Simulation summary

Calculations on Ca$_2$Sr$_2$Sb$_2$Se (space group I4/mmm) with PBEsol0 yield a computed minimum direct energy gap of 2.082 eV.